Calculations on an unsaturated bond on a Si atom bonded to three other Si atoms, close to the interface of SiO2 on Si(001), model 3 (0.8 Å into the Si from interface 2, total charge 0, reaction: Si• + NH3 → Si-NH2 + H) with LC-ωPBE (remark: one path at one site in one model; the bonds that change differ from those named; the released atom ends up bonded, not free; the products have a lower arrangement; not checked against measurements) yield a final-state energy on the reaction path, measured from the unreacted neutral dangling bond and isolated NH3 of 0.87 eV.